formula  space group  method  result
NiFe8Pt3  #10  DFT-PBEsol  magnetic moment 1.87 μB/atom
CdZn2HgS4  #82  PET-MAD-S 1.6 (machine-learned potential)  shear modulus (VRH average) 22.30 GPa; VRH-averaged elastic modulus E 60.11 GPa; C11 84.66 GPa; C12 58.01 GPa; C13 57.07 GPa; C33 79.54 GPa